According to DFT (r2SCAN), VCoAs [F-43m, cubic] has a formation energy per atom of -0.38 eV per atom.
At the r2SCAN+U level, CaV2(PO4)3 [C2, monoclinic] shows a calcium electric field gradient (Vzz) of -5.28 ×10²¹ V/m², an EFG asymmetry (Ca) of 0.08, a magnitude of e²qQ/h at the Ca site of 5.21 MHz and a highest ν_NQR(Ca) of 1.11 MHz.
According to hybrid DFT (HSE06), C3H8CuN2O4 [P2_1/c, monoclinic] has a size of the largest magnetic moment inside any copper atomic sphere of 0.72 μ_B.
According to r2SCAN+U, K2Co(SO4)2·6H2O [P2_1/c, monoclinic] has a Curie–Weiss temperature of 0.043 K.
At the DFT (r2SCAN) level, Y2AlSi3 [Fmmm, orthorhombic] shows an unscreened plasma frequency of 4.78 eV, a Fermi velocity vF (rms) of 5.82 ×10⁵ m/s, a ρ0λ product of 13.2 ×10⁻¹⁶ Ω m², a plasma frequency along the direction where it is lowest of 3.94 eV, an ωp,max of 5.33 eV and a ρλ along the most favorable axis of 11.0 ×10⁻¹⁶ Ω m².
According to DFT (r2SCAN), CaMg7Ni5 [Imm2] has a first-neighbor distance r(Ni–Ni) of 2.55 Å, a Mg–Ni nearest-neighbor distance of 2.57 Å and a Ca–Mg nearest-neighbor distance of 2.89 Å.
At the DFT (r2SCAN) level, RhPdPt6 [P4/mmm, tetragonal] shows a real part of the dielectric constant at a wavelength of 633 nm of -22 and an imaginary part of the dielectric function at 633 nm of 25.
According to DFT (r2SCAN), La2MgAg4Al3 [P-4m2, tetragonal] has a mean atomic volume of 22.0 Å^3/atom.
At the DFT (r2SCAN) level, Mg3Rh3Zn2B [P-62m, hexagonal] shows a bulk elastic modulus of 132 GPa.
According to DFT (r2SCAN), Sc3VFe8 [R3m, rhombohedral] has a magnetic moment of 1.13 μB/atom.
At the DFT (r2SCAN) level, Sr3Rh4Ga4 [I-43m, cubic] shows a Sr 4d PDOS at EF (states/eV/Sr atom) of 0.32, a Rh 4d PDOS at EF (states/eV/Rh atom) of 0.44, a Ga 4s PDOS at EF (states/eV/Ga atom) of 0.049 and a Ga 4p PDOS at EF (states/eV/Ga atom) of 0.40.
At the DFT (r2SCAN) level, CaY3Mn4Si4 [P4mm, tetragonal] shows a maximum local spin magnetic moment μ_spin within a sphere of 3.62 μ_B, a splitting between spin-up and spin-down bands averaged over the top 1 eV of filled states of 0.054 eV, an average spin splitting in the lowest 1 eV of unoccupied states of 0.094 eV, a maximum spin polarisation of the current of 27 % and an E(best non-AM order) − E(best AM order) of 11 meV per magnetic atom.
According to DFT (r2SCAN), La2NiPdZn4 [Amm2, orthorhombic] has a CIE 1976 lightness of 81, a colour parameter a* of -3, a yellowness (b*) of 0.00 and a CIELAB chroma C* of 3.
At the hybrid DFT (HSE06) level, C16H12N2O3 [P-1, triclinic] shows a calculated bandgap of 3.16 eV.
According to DFT (r2SCAN), Ba2AgZn2 [Amm2, orthorhombic] has a real part of the dielectric constant at a wavelength of 633 nm of -5.7 and an imaginary part of the dielectric function at 633 nm of 13.
At the r2SCAN+U+rVV10 level, K3AgCo2Br8 [P-3m1] shows an energy above the ground-state hull of 62 meV atom⁻¹ and a density of 3.63 g/cc.
At the DFT (r2SCAN) level, SrIr2Al2 [I4/mmm] shows an interband imaginary permittivity ε″ at 3 eV of 14 and an interband imaginary permittivity ε″ at 5 eV of 6.0.
At the DFT (r2SCAN) level, Ag6Zn [R-3m, rhombohedral] shows a D(EF) of 0.27 per eV per atom.
At the DFT (r2SCAN) level, NbMo14Al [Cmmm, orthorhombic] shows a ρλ product along the least favorable axis of 15.1 ×10⁻¹⁶ Ω m².
At the r2SCAN+rVV10 level, Rb2Mg2BiAs [P4mm] shows a conduction-band effective mass of 0.14 m_0.
According to hybrid DFT (HSE06), K5Bi2F12 [C2/m, monoclinic] has a calculated bandgap of 0.14 eV.
At the DFT (r2SCAN) level, Hf3Ge2 [P4/mbm, tetragonal] shows an optical reflectivity R at 450 nm of 45 %, an optical reflectivity R at 550 nm of 46 %, an optical reflectivity R at 633 nm of 46 % and an optical reflectivity R at 650 nm of 47 %.
According to DFT (r2SCAN), the 197Au Mössbauer parameters of CaMgAgAu [F-43m, cubic] has an Au quadrupole splitting of 0.00 mm/s.
According to DFT (r2SCAN), Na2Cu2US4 [C2/m, monoclinic] has an energy above the ground-state hull of 8 meV atom⁻¹, a cohesive energy (E_coh) of 4.25 eV per atom, a density of 4.97 g/cc and a ΔEf with SOC of -1.224 eV per atom.